Computed values

r2SCAN+U+rVV10 predicts that C3H9F6N3O2V2 (space group P2221) has a total magnetic moment per atom of 0.00 μB per atom.